Relaxed structures from a DFT study of an N vacancy near the interface of SiO2 on the polar faces of GaN

They can include metastable forms and reference structures, such as a clean host or a free molecule. Learned potentials proposed many of the starting structures, and made any amorphous part.

A periodic cell (Ga79H6N74O73Si33, charge +3), relaxed in r2SCAN:
265
Lattice="11.4786 0 0 -0.4415 11.4701 0 0.483 -0.349 25.1699" pbc="T T T"
N 2.309 8.872 0.395
N 8.51 7.11 0.465
N 3.309 5.811 0.595
O 5.55 8.026 0.643
N 4.545 11.119 0.589
N 9.436 4.146 0.695
N 6.309 4.849 0.69
N 0.185 6.468 0.656
N 10.678 9.534 0.742
N 7.627 10.265 0.711
N 1.847 0.479 0.781
N 10.256 1.127 0.786
N 1.022 3.463 0.773
N 7.192 1.911 0.924
N 4.119 2.731 0.91
Ga 10.325 7.7 1.242
Ga 1.915 7.078 1.252
Ga 3.953 9.428 1.27
Ga 0.98 10.11 1.285
Ga 6.724 0.1 1.429
Ga 3.637 0.926 1.363
Ga 0.506 1.696 1.44
Ga 8.986 2.387 1.446
Ga 2.771 4.019 1.355
Ga 11.181 4.744 1.366
Ga 8.072 5.36 1.363
Ga 5.02 6.087 1.391
Ga 7.365 8.485 1.358
Ga 9.405 10.841 1.404
Ga 5.877 3.152 1.542
N 1.919 7.04 3.207
N 10.266 7.753 3.203
N 7.219 8.502 3.245
N 4.103 9.301 3.181
N 1.017 10.063 3.228
N 6.749 0.095 3.336
N 3.668 0.885 3.301
N 2.776 3.986 3.287
N 11.162 4.718 3.292
N 8.074 5.464 3.274
N 5.015 6.246 3.27
N 9.398 10.819 3.325
N 0.564 1.67 3.35
N 8.961 2.418 3.366
N 5.869 3.185 3.424
Ga 3.219 5.76 3.946
Ga 0.139 6.51 3.913
Ga 5.432 8.037 3.925
Ga 2.334 8.808 3.93
Ga 10.736 9.532 3.927
Ga 1.89 0.373 3.955
Ga 10.288 1.138 4.015
Ga 7.199 1.892 4.022
Ga 4.074 2.683 4.002
Ga 1.012 3.458 3.975
Ga 9.409 4.206 3.988
Ga 6.329 4.975 4.019
Ga 8.542 7.233 3.965
Ga 7.646 10.3 3.986
Ga 4.534 11.083 3.978
N 1.892 0.372 5.887
N 10.289 1.142 5.939
N 7.178 1.903 5.932
N 4.077 2.686 5.928
N 1.008 3.448 5.892
N 9.384 4.227 5.908
N 6.311 4.992 5.928
N 3.24 5.753 5.867
N 0.139 6.511 5.857
N 8.517 7.26 5.891
N 5.433 8.04 5.864
N 2.354 8.821 5.864
N 10.749 9.546 5.862
N 7.64 10.307 5.908
N 4.544 11.08 5.905
Ga 11.163 4.717 6.543
Ga 1.916 7.029 6.512
Ga 10.285 7.782 6.548
Ga 6.758 0.116 6.582
Ga 3.645 0.885 6.563
Ga 0.597 1.663 6.572
Ga 8.947 2.433 6.552
Ga 5.858 3.201 6.574
Ga 2.752 3.984 6.567
Ga 8.067 5.491 6.615
Ga 4.989 6.262 6.589
Ga 7.196 8.532 6.584
Ga 4.115 9.3 6.579
Ga 1.015 10.073 6.578
Ga 9.423 10.804 6.559
N 1.937 7.036 8.424
N 6.768 0.126 8.517
N 3.645 0.891 8.496
N 0.611 1.659 8.511
N 8.927 2.441 8.463
N 5.847 3.217 8.5
N 2.722 4.001 8.49
N 11.149 4.703 8.469
N 4.995 6.264 8.531
N 10.273 7.787 8.481
N 7.203 8.544 8.525
N 4.133 9.305 8.529
N 1.021 10.081 8.538
N 9.442 10.797 8.487
N 8.04 5.495 8.556
Ga 10.275 1.161 9.031
Ga 0.168 6.509 9.016
Ga 7.168 1.937 9.147
Ga 4.052 2.717 9.078
Ga 4.547 11.121 9.139
Ga 1.91 0.387 9.245
Ga 0.98 3.447 9.209
Ga 9.382 4.208 9.15
Ga 3.22 5.762 9.194
Ga 8.521 7.273 9.211
Ga 5.465 8.02 9.222
Ga 2.342 8.787 9.153
Ga 10.755 9.53 9.226
Ga 7.681 10.329 9.179
Ga 6.268 4.974 9.26
N 10.237 1.177 10.897
N 0.231 6.515 10.873
N 3.99 2.752 10.952
N 7.127 1.952 11.083
N 9.36 4.203 11.082
N 3.231 5.76 11.108
N 2.381 8.796 11.092
N 7.747 10.361 11.113
N 4.539 11.148 11.11
N 0.902 3.424 11.218
N 8.516 7.265 11.17
N 5.491 8.051 11.222
N 10.797 9.48 11.249
N 1.933 0.401 11.283
N 6.218 4.952 11.26
Ga 4.135 9.339 11.506
Ga 11.109 4.843 11.63
Ga 6.808 0.154 11.709
Ga 0.433 1.562 11.733
Ga 8.925 2.409 11.679
Ga 5.721 3.114 11.745
Ga 10.354 7.587 11.693
Ga 9.543 10.902 11.693
Ga 3.754 1.045 11.76
Ga 2.723 3.992 11.806
Ga 8.019 5.45 11.788
Ga 1.901 6.996 11.8
Ga 7.28 8.611 11.895
Ga 1.101 10.029 11.93
Ga 4.917 6.271 11.976
O 10.62 6.069 13.065
O 10.973 0.337 13.189
O 4.883 2.056 13.22
H 2.746 3.922 13.328
H 1.69 6.944 13.308
O 6.652 -0.185 13.442
O 8.931 1.976 13.434
O 8.166 5.359 13.579
O 7.442 8.93 13.681
O 1.473 9.769 13.672
O 4.806 6.461 13.789
Si 9.829 0.928 14.265
Si 9.597 5.599 14.262
Si 7.095 10.345 14.403
Si 4.961 2.438 14.83
O 8.515 11.113 14.754
O 6.048 3.663 14.893
O 10.127 4.24 14.93
O 3.565 10.652 14.942
O 3.126 8.092 14.99
Si 2.382 9.525 14.967
Si 3.934 6.698 15.134
O 2.841 5.488 15.275
O 9.643 6.816 15.332
O 3.516 2.914 15.377
O 10.581 1.684 15.477
O 0.981 3.514 15.64
O 5.458 1.204 15.739
O 6.121 10.228 15.708
Si 10.896 3.218 15.915
Si 2.484 4.046 15.909
Si 4.764 11.083 15.952
O 7.385 5.839 16.091
Si 6.771 4.317 16.193
O 1.526 9.686 16.323
Si 8.532 6.945 16.486
O 4.793 6.78 16.553
O 7.897 3.287 16.717
O 8.184 8.521 16.697
O 10.474 9.901 16.892
O 5.622 4.441 17.341
O 10.361 3.387 17.456
O 2.55 4.211 17.497
Si 0.478 9.646 17.519
Si 8.999 9.66 17.521
O 4.263 10.807 17.472
O 8.06 10.964 17.719
Si 5.266 5.938 17.878
O 9.117 6.507 17.939
Si 8.839 3.215 18.039
O 0.557 8.216 18.304
O 0.845 10.818 18.603
O 6.591 6.421 18.75
O 8.617 1.831 18.832
Si 2.703 4.93 18.908
O 4.043 5.848 18.935
Si 4.868 -0.128 18.978
Si 7.986 0.362 18.997
O 8.367 4.355 19.109
Si 8.127 5.957 19.098
O 9.368 9.226 19.062
O 6.391 0.378 19.173
O 3.903 1.163 19.218
O 1.436 5.871 19.284
Si 0.989 7.383 19.616
O 2.822 3.685 19.92
O 4.058 10.104 20.007
Si 1.154 -0.125 20.124
Si 3.041 2.128 20.196
O 1.566 1.433 20.306
O 2.256 8.117 20.323
Si 9.367 10.128 20.408
O 8.118 11.142 20.37
O 8.605 6.546 20.547
O 11.205 7.307 20.673
O 10.691 11.03 20.654
Si 2.904 9.458 20.939
O 1.736 10.559 21.113
Si 9.73 7.43 21.294
O 9.234 8.958 21.533
O 3.928 2.234 21.565
O 5.273 0.043 22.344
O 3.356 9.037 22.503
Si 4.719 1.516 22.717
O 9.77 6.909 22.893
O 5.117 4.777 23.328
O 2.523 5.349 23.388
O 5.924 2.299 23.521
O 11.184 4.596 23.547
O 1.133 7.72 23.462
O 9.727 2.259 23.569
O 7.183 6.703 23.584
O 0.958 1.115 23.658
O 8.549 4.645 23.703
Si 2.297 8.769 23.73
O 6.632 9.192 23.704
O 9.555 10.523 23.669
O 4.575 7.202 23.79
O 1.587 10.219 23.836
O 7.636 0.102 23.892
O 3.578 1.116 23.867
Ga 0.876 5.96 23.865
Si 8.715 6.324 23.925
Ga 5.486 10.896 23.863
Ga 10.69 0.762 23.982
Ga 6.558 3.965 23.978
Si 3.956 5.635 23.973
Si 9.961 3.738 24.084
Si 6.057 7.7 24.101
Si 2.22 0.305 24.191
Si 8.058 10.272 24.16
H 1.478 3.064 24.921
H 11.128 9.244 24.89
H 7.66 1.495 25.069
H 4.694 2.365 25.066

A periodic cell (Ga79H6N74O73Si33, charge +1), relaxed in r2SCAN:
265
Lattice="11.4786 0 0 -0.4415 11.4701 0 0.483 -0.349 25.1699" pbc="T T T"
N 2.276 8.877 0.443
N 8.412 7.249 0.497
N 4.55 11.087 0.617
N 9.353 4.225 0.675
N 6.235 4.901 0.708
N 3.217 5.787 0.681
N 0.097 6.512 0.687
O 5.399 8.078 0.683
N 1.854 0.494 0.829
N 0.989 3.508 0.816
N 10.678 9.599 0.799
N 7.706 10.394 0.826
N 10.291 1.233 0.872
N 7.167 1.94 0.856
N 4.088 2.75 0.931
Ga 10.247 7.767 1.245
Ga 3.688 0.909 1.328
Ga 11.097 4.771 1.344
Ga 7.992 5.461 1.264
Ga 1.849 7.088 1.264
Ga 3.96 9.425 1.302
Ga 0.987 10.132 1.317
Ga 6.711 0.135 1.357
Ga 8.944 2.464 1.41
Ga 2.74 4.024 1.405
Ga 4.969 6.143 1.372
Ga 7.284 8.609 1.366
Ga 0.54 1.744 1.485
Ga 5.858 3.198 1.503
Ga 9.441 10.942 1.48
N 8.037 5.522 3.241
N 1.874 7.067 3.235
N 10.227 7.802 3.225
N 4.065 9.322 3.236
N 6.726 0.143 3.321
N 3.655 0.912 3.31
N 2.748 4.006 3.337
N 11.124 4.748 3.297
N 4.971 6.286 3.282
N 7.166 8.562 3.272
N 0.998 10.094 3.27
N 0.561 1.706 3.4
N 8.925 2.462 3.36
N 5.846 3.215 3.411
N 9.396 10.874 3.397
Ga 3.191 5.792 3.942
Ga 0.094 6.542 3.901
Ga 8.493 7.277 3.942
Ga 5.395 8.066 3.936
Ga 2.308 8.832 3.945
Ga 10.717 9.568 3.945
Ga 1.889 0.405 3.961
Ga 10.267 1.201 4.016
Ga 7.168 1.923 3.998
Ga 4.06 2.702 3.99
Ga 0.98 3.501 3.985
Ga 9.355 4.259 3.953
Ga 6.3 5.013 3.977
Ga 7.614 10.356 3.973
Ga 4.523 11.112 3.961
N 1.877 0.397 5.908
N 7.155 1.931 5.929
N 4.059 2.709 5.935
N 0.982 3.481 5.912
N 9.353 4.26 5.898
N 6.286 5.018 5.914
N 3.215 5.78 5.88
N 0.109 6.538 5.865
N 8.488 7.293 5.891
N 5.409 8.063 5.888
N 2.329 8.843 5.891
N 10.729 9.574 5.89
N 7.617 10.34 5.917
N 4.527 11.105 5.914
N 10.268 1.181 5.956
Ga 8.92 2.467 6.535
Ga 11.131 4.745 6.528
Ga 1.889 7.05 6.507
Ga 10.255 7.807 6.538
Ga 9.399 10.837 6.546
Ga 6.737 0.146 6.57
Ga 3.632 0.909 6.556
Ga 0.578 1.69 6.564
Ga 5.84 3.229 6.554
Ga 2.734 4.008 6.554
Ga 8.037 5.522 6.59
Ga 4.967 6.284 6.577
Ga 7.173 8.563 6.574
Ga 4.094 9.326 6.576
Ga 0.996 10.099 6.579
N 1.918 7.053 8.428
N 6.75 0.146 8.52
N 3.631 0.909 8.503
N 0.595 1.677 8.515
N 8.907 2.461 8.457
N 5.831 3.236 8.496
N 2.707 4.018 8.491
N 11.129 4.722 8.466
N 8.02 5.516 8.547
N 4.977 6.28 8.532
N 10.251 7.806 8.484
N 7.185 8.564 8.531
N 4.115 9.323 8.541
N 1.004 10.1 8.55
N 9.423 10.819 8.488
Ga 10.256 1.182 9.016
Ga 0.148 6.528 9
Ga 7.152 1.956 9.135
Ga 4.038 2.736 9.069
Ga 9.361 4.227 9.129
Ga 2.323 8.802 9.148
Ga 4.532 11.139 9.132
Ga 1.895 0.405 9.234
Ga 0.964 3.466 9.189
Ga 6.253 4.99 9.242
Ga 3.202 5.778 9.183
Ga 8.501 7.289 9.199
Ga 5.447 8.034 9.212
Ga 10.735 9.55 9.212
Ga 7.663 10.349 9.167
N 10.224 1.189 10.89
N 0.218 6.527 10.861
N 3.979 2.765 10.951
N 7.117 1.962 11.081
N 9.349 4.211 11.063
N 3.219 5.769 11.103
N 2.365 8.803 11.094
N 7.733 10.371 11.11
N 4.527 11.156 11.112
N 0.893 3.434 11.207
N 6.21 4.959 11.25
N 8.502 7.271 11.171
N 5.476 8.055 11.23
N 10.783 9.492 11.25
N 1.922 0.411 11.285
Ga 4.119 9.346 11.494
Ga 11.099 4.847 11.602
Ga 6.794 0.164 11.702
Ga 3.741 1.054 11.749
Ga 0.424 1.576 11.715
Ga 8.915 2.422 11.668
Ga 5.712 3.123 11.734
Ga 10.342 7.597 11.674
Ga 9.531 10.914 11.678
Ga 2.709 4.003 11.801
Ga 8.011 5.452 11.773
Ga 1.885 7.002 11.79
Ga 7.268 8.621 11.883
Ga 1.089 10.039 11.928
Ga 4.908 6.267 11.963
O 10.626 6.047 13.049
O 10.979 0.35 13.177
O 4.876 2.043 13.212
H 2.722 3.94 13.326
H 1.668 6.928 13.297
O 6.665 -0.158 13.443
O 8.946 2 13.431
O 8.184 5.301 13.562
O 7.431 8.939 13.672
O 1.468 9.767 13.673
O 4.815 6.343 13.79
Si 9.607 5.578 14.243
Si 9.84 0.941 14.252
Si 7.102 10.358 14.394
O 8.529 11.119 14.734
Si 4.966 2.418 14.82
O 6.072 3.627 14.873
O 3.188 8.067 14.874
Si 2.407 9.481 14.938
O 3.571 10.628 14.938
O 10.152 4.25 14.961
Si 3.952 6.662 15.121
O 9.637 6.829 15.271
O 3.524 2.91 15.358
O 2.839 5.482 15.354
O 10.594 1.686 15.47
O 5.442 1.185 15.743
O 0.994 3.508 15.696
O 6.137 10.233 15.703
Si 10.906 3.211 15.939
Si 2.506 4.019 15.96
O 7.388 5.84 16.035
Si 4.763 11.06 15.957
Si 6.79 4.312 16.16
O 1.584 9.532 16.319
Si 8.539 6.943 16.438
O 4.81 6.798 16.534
O 7.915 3.294 16.706
O 8.213 8.522 16.663
O 10.55 9.834 16.867
O 5.633 4.447 17.295
O 10.362 3.357 17.477
Si 0.542 9.555 17.524
Si 9.063 9.64 17.491
O 4.266 10.746 17.465
O 2.622 4.096 17.552
O 8.166 10.975 17.677
Si 5.29 5.941 17.848
O 9.141 6.47 17.867
Si 8.831 3.207 18.048
O 0.584 8.135 18.334
O 0.956 10.76 18.549
O 6.622 6.437 18.684
O 8.581 1.823 18.828
O 4.086 5.826 18.916
Si 4.907 -0.209 18.982
Si 8.04 0.312 18.98
Si 2.792 4.842 18.955
O 9.412 9.193 19.02
O 6.449 0.236 19.132
O 8.37 4.366 19.098
Si 8.154 5.974 19.056
O 4.014 1.128 19.2
O 1.504 5.768 19.292
Si 1.031 7.276 19.637
O 3.019 3.632 19.992
O 4.055 10.036 20.002
Si 1.234 -0.142 20.064
O 1.702 1.393 20.273
Si 3.202 2.054 20.262
O 2.295 8.031 20.314
O 8.18 11.086 20.336
Si 9.466 10.116 20.358
O 8.612 6.634 20.457
O 10.733 11.11 20.491
O 11.253 7.13 20.682
Si 2.902 9.387 20.95
O 1.714 10.47 21.081
Si 9.781 7.38 21.292
O 9.499 8.967 21.486
O 4.08 2.029 21.618
O 5.327 -0.162 22.441
O 3.313 8.97 22.502
Si 4.888 1.334 22.818
O 9.638 6.794 22.833
O 6.056 2.214 23.537
O 4.945 4.561 23.455
O 11.055 4.622 23.519
O 2.357 5.146 23.512
O 1.122 7.686 23.485
O 9.732 2.279 23.596
O 8.337 4.502 23.62
O 1.103 1.212 23.701
O 6.892 6.694 23.663
Ga 5.546 10.254 23.744
O 4.301 7.034 23.831
Si 2.284 8.735 23.773
O 8.231 8.67 23.801
O 9.84 10.723 23.779
O 7.184 11.098 23.779
O 3.692 1.034 23.944
Ga 6.587 3.98 23.91
Ga 0.759 5.933 23.891
Si 8.485 7.079 23.922
O 1.621 10.219 23.859
Si 9.767 3.822 24.02
Si 3.806 5.469 24.05
Si 5.717 7.793 24.046
Ga 10.833 0.95 24.068
Si 2.293 0.302 24.236
Si 8.405 10.202 24.221
H 7.589 1.56 25
H 1.476 3.095 24.963
H 11.122 9.364 24.951
H 4.641 2.412 25.085

A periodic cell (Ga79H6N74O73Si33, charge +3), relaxed in HSE06:
265
Lattice="11.4786 0 0 -0.4415 11.4701 0 0.483 -0.349 25.1699" pbc="T T T"
N 2.306 8.877 0.404
N 8.512 7.116 0.47
N 3.31 5.818 0.602
N 4.544 11.124 0.605
N 9.434 4.151 0.705
N 6.306 4.852 0.695
N 0.185 6.471 0.668
O 5.557 8.029 0.653
N 7.626 10.271 0.729
N 1.848 0.482 0.794
N 10.252 1.132 0.797
N 1.022 3.467 0.784
N 10.676 9.539 0.753
N 7.19 1.913 0.939
N 4.119 2.735 0.918
Ga 10.326 7.704 1.249
Ga 1.914 7.082 1.259
Ga 3.946 9.435 1.278
Ga 0.978 10.114 1.291
Ga 6.723 0.104 1.443
Ga 3.635 0.932 1.375
Ga 0.503 1.7 1.447
Ga 2.77 4.022 1.361
Ga 11.179 4.747 1.373
Ga 8.07 5.365 1.364
Ga 5.02 6.089 1.396
Ga 7.366 8.488 1.365
Ga 9.404 10.846 1.413
Ga 8.983 2.392 1.454
Ga 5.876 3.156 1.548
N 1.917 7.044 3.212
N 10.264 7.755 3.208
N 4.101 9.303 3.186
N 1.016 10.066 3.233
N 6.746 0.097 3.347
N 3.666 0.888 3.31
N 2.774 3.99 3.291
N 11.16 4.722 3.298
N 8.072 5.468 3.275
N 5.013 6.249 3.273
N 7.218 8.505 3.251
N 9.396 10.822 3.332
N 0.561 1.673 3.356
N 8.959 2.421 3.373
N 5.866 3.189 3.43
Ga 3.217 5.764 3.949
Ga 0.137 6.513 3.916
Ga 5.43 8.04 3.929
Ga 2.332 8.81 3.935
Ga 10.734 9.534 3.931
Ga 1.887 0.376 3.959
Ga 10.286 1.141 4.019
Ga 7.196 1.895 4.026
Ga 4.072 2.687 4.006
Ga 1.01 3.461 3.978
Ga 9.406 4.21 3.99
Ga 6.327 4.979 4.021
Ga 8.54 7.236 3.968
Ga 7.645 10.302 3.99
Ga 4.531 11.085 3.984
N 1.889 0.374 5.889
N 10.286 1.143 5.941
N 7.174 1.905 5.934
N 4.074 2.688 5.929
N 1.005 3.45 5.893
N 9.38 4.23 5.908
N 6.308 4.994 5.928
N 3.236 5.755 5.869
N 0.135 6.513 5.858
N 8.514 7.262 5.892
N 5.43 8.041 5.866
N 2.351 8.822 5.866
N 10.745 9.547 5.864
N 7.637 10.308 5.91
N 4.54 11.081 5.908
Ga 11.16 4.719 6.541
Ga 1.912 7.03 6.512
Ga 10.281 7.784 6.548
Ga 6.755 0.118 6.58
Ga 3.641 0.887 6.562
Ga 0.593 1.665 6.57
Ga 8.944 2.435 6.551
Ga 5.855 3.204 6.573
Ga 2.748 3.986 6.566
Ga 8.063 5.493 6.615
Ga 4.986 6.263 6.589
Ga 7.193 8.533 6.584
Ga 4.112 9.301 6.58
Ga 1.011 10.075 6.577
Ga 9.42 10.805 6.558
N 1.931 7.036 8.422
N 6.764 0.127 8.513
N 3.64 0.892 8.493
N 0.607 1.659 8.507
N 8.923 2.442 8.459
N 5.843 3.219 8.497
N 2.717 4.001 8.488
N 11.145 4.704 8.465
N 4.99 6.264 8.528
N 10.268 7.788 8.48
N 7.199 8.544 8.523
N 4.129 9.305 8.529
N 1.016 10.082 8.533
N 9.438 10.797 8.485
N 8.035 5.497 8.553
Ga 10.271 1.161 9.023
Ga 0.161 6.509 9.013
Ga 7.164 1.938 9.14
Ga 4.048 2.718 9.072
Ga 9.376 4.21 9.144
Ga 2.335 8.787 9.147
Ga 4.543 11.123 9.132
Ga 1.906 0.386 9.239
Ga 0.974 3.448 9.204
Ga 3.215 5.763 9.188
Ga 8.516 7.273 9.208
Ga 5.462 8.018 9.217
Ga 10.751 9.531 9.222
Ga 7.676 10.33 9.173
Ga 6.264 4.975 9.258
N 10.233 1.177 10.887
N 3.986 2.752 10.945
N 0.221 6.513 10.87
N 7.122 1.952 11.073
N 9.354 4.203 11.072
N 3.226 5.759 11.102
N 2.376 8.797 11.083
N 7.743 10.363 11.105
N 4.533 11.146 11.1
N 0.891 3.422 11.209
N 8.509 7.266 11.166
N 5.484 8.051 11.215
N 10.791 9.479 11.243
N 1.929 0.4 11.275
N 6.213 4.952 11.256
Ga 4.129 9.338 11.484
Ga 11.1 4.841 11.623
Ga 6.801 0.155 11.697
Ga 3.748 1.044 11.744
Ga 0.429 1.561 11.721
Ga 8.921 2.408 11.664
Ga 5.716 3.113 11.735
Ga 10.346 7.586 11.686
Ga 9.54 10.903 11.68
Ga 2.713 3.991 11.793
Ga 8.016 5.449 11.783
Ga 1.894 6.996 11.787
Ga 7.273 8.615 11.884
Ga 1.097 10.028 11.925
Ga 4.91 6.27 11.972
O 10.609 6.064 13.06
O 10.971 0.346 13.171
O 4.875 2.063 13.21
H 2.73 3.912 13.319
H 1.676 6.947 13.3
O 6.646 -0.173 13.43
O 8.943 1.986 13.418
O 8.17 5.345 13.572
O 7.423 8.944 13.666
O 1.483 9.762 13.663
O 4.779 6.457 13.784
Si 9.829 0.933 14.247
Si 9.592 5.592 14.26
Si 7.087 10.358 14.387
O 8.513 11.119 14.723
Si 4.945 2.429 14.822
O 6.038 3.644 14.907
O 10.128 4.245 14.943
O 3.102 8.07 15.002
Si 2.37 9.506 14.968
O 3.56 10.62 14.957
Si 3.916 6.682 15.133
O 2.824 5.473 15.271
O 9.621 6.809 15.328
O 3.498 2.906 15.357
O 10.577 1.682 15.463
O 5.424 1.192 15.73
O 0.969 3.503 15.656
O 6.124 10.242 15.697
Si 10.885 3.209 15.919
Si 2.473 4.034 15.906
Si 4.756 11.072 15.953
O 7.372 5.819 16.092
Si 6.76 4.298 16.203
O 1.5 9.667 16.312
Si 8.516 6.924 16.487
O 4.778 6.754 16.551
O 7.886 3.274 16.731
O 8.169 8.497 16.711
O 10.456 9.871 16.895
O 5.616 4.425 17.35
O 10.346 3.359 17.46
O 2.561 4.195 17.491
Si 0.463 9.625 17.513
Si 8.986 9.635 17.529
O 4.274 10.794 17.477
O 8.057 10.943 17.731
Si 5.258 5.921 17.877
O 9.102 6.478 17.934
Si 8.828 3.196 18.048
O 0.553 8.201 18.305
O 0.829 10.804 18.585
O 6.583 6.4 18.75
O 8.6 1.813 18.839
Si 2.703 4.909 18.902
O 4.038 5.829 18.937
Si 4.869 -0.151 18.985
Si 7.982 0.34 19.006
O 8.363 4.337 19.12
Si 8.118 5.937 19.097
O 9.36 9.206 19.066
O 6.39 0.345 19.191
O 3.912 1.143 19.224
O 1.432 5.848 19.269
Si 0.985 7.356 19.607
O 2.818 3.662 19.91
O 4.046 10.084 20.011
Si 1.147 -0.145 20.106
Si 3.042 2.108 20.19
O 1.573 1.406 20.297
O 2.254 8.084 20.312
Si 9.368 10.113 20.404
O 8.118 11.123 20.376
O 8.599 6.538 20.539
O 10.684 11.026 20.633
O 11.203 7.273 20.665
Si 2.888 9.427 20.93
O 1.712 10.518 21.089
Si 9.73 7.413 21.284
O 9.256 8.945 21.53
O 3.917 2.221 21.565
O 5.258 0.046 22.376
O 3.33 9.012 22.495
Si 4.706 1.522 22.726
O 9.762 6.895 22.884
O 5.122 4.806 23.337
O 2.53 5.382 23.398
O 5.905 2.317 23.522
O 1.114 7.733 23.494
O 9.734 2.27 23.581
O 11.18 4.607 23.567
O 7.188 6.715 23.594
O 0.954 1.114 23.682
O 8.545 4.649 23.72
Si 2.288 8.772 23.737
O 6.642 9.202 23.727
O 9.542 10.53 23.685
O 4.584 7.222 23.808
O 1.605 10.231 23.842
O 7.633 0.111 23.919
O 3.57 1.135 23.882
Ga 0.877 5.967 23.877
Si 8.717 6.326 23.93
Ga 5.489 10.911 23.886
Ga 10.685 0.767 23.993
Ga 6.551 3.975 23.981
Si 3.961 5.657 23.983
Si 9.96 3.747 24.097
Si 6.068 7.709 24.116
Si 2.22 0.313 24.208
Si 8.051 10.279 24.183
H 1.475 3.065 24.935
H 11.127 9.248 24.903
H 7.659 1.489 25.087
H 4.689 2.36 25.076
